Simulation summary

crystal	space group	system	functional	remark	valence band maximum below the vacuum level [eV]
MgHg2Te3	Imm2	(010) surface, 6.9 Å film	PBEsol+D3(BJ)	-	5.43
trigonal BaZrNb2O8(10-10) slab	P-3m1	d_slab = 5.1 Å	SCAN	-	6.42
ScInS2	-	(11-20) film, about 7 Å thick (on the ordered crystal's own axes)	DFT (LDA)	-	5.28
InNbO3	-	ultrathin sheet	HISS	-	6.40
tetragonal MgCuP(001) slab	P4/nmm	d_slab = 12.2 Å	mTASK	-	2.27
NaBaHgBi	F-43m	(110) surface, 8.5 Å film	r²SCAN+SOC	-	3.26
orthorhombic indium tantalate(100) slab	Cmmm	d_slab = 13.5 Å	DFT-r2SCAN	-	7.31
rhombohedral Pb4CdS3Se2(11-20) slab	R3m	d_slab = 4.2 Å	DFT (LDA)	-	5.08
trigonal MgZn2F6(10-10) slab	P-31m	d_slab = 8.8 Å	DFT-PBEsol	-	7.85
Sc2Bi2Sb2Te9	-	neutral Te monovacancy (V_Te) (site 3 of 9) in a sheet, supercell size: 30 atoms	DFT (LDA)	doubtful	4.89
monoclinic Bi5Sb7(010) slab	Cm	d_slab = 13.2 Å	DFT-PBEsol	doubtful: the cells may differ in a second way, such as a distortion that only some of them made, so their differences needn't come from the stated change	4.35
monoclinic BeCdHgTe3(010) slab	Cm	d_slab = 4.3 Å	HISS+SOC	-	5.93